{"compound": "Ge in place of one Co atom 1.9 Å below the ferromagnetic Co(0001) surface", "method": "BEEF-vdW on rescaled rev-vdW-DF2 geometries", "remark": "the same calculation in rev-vdW-DF2 missed its lab check on pure metals", "E_sub (Ge from Ge(s), Co to FM Co(s)) [eV]": 0.05, "segregation energy E_seg with respect to the same type of site at a depth of 4.0 Å (negative if this site is favoured) [eV]": 0.20}
{"compound": "bare Si(001)-2×1", "system": "band of the wag of SiH2 bonded to two Si (mixed with the twist of SiH2 bonded to two Si; one mode per cell) at the reacting site after the step Si2H6(g) → Si2H5* + H* (at the two atoms of one dimer (bare Si and bare Si)), in-plane cell area of 2.4 nm²", "method": "DFT-PBEsol", "remark": "not checked against measurements; the product may have lower forms", "out-of-plane IR intensity per cell [km/mol]": 1.0}